crystal & symmetry & theory & maximum local spin moment [μ_B] \\
\hline
Li3CoO & R-3m & DFT (PBEsol) & 1.994 \\